Computed values

According to DD-PBE0 on HSE06 geometries, a Ga vacancy neighboring a N vacancy (V_Ga–V_N) in wurtzite GaN (charge +2, spin 1, about Cs symmetry, nucleus: Ga with 4 N at 1.87 to 1.97 Å, 4.67 Å from the atom with the most spin) (remark: the isotropic part lacks core polarization) has an A_iso(⁶⁹Ga) of -12.6 MHz and a Ga-69 dipolar hyperfine constant A_dip (A∥ = A_iso + 2A_dip) of 1.08 MHz.